DFT results

| formula | space group | case | functional | mean transverse strain [%] |
|---|---|---|---|---|
| Al$_{2}$CS | R3m | uniaxial [1$\bar{1}$00] strain of +0.5% | DFT (PBE) | -0.111 |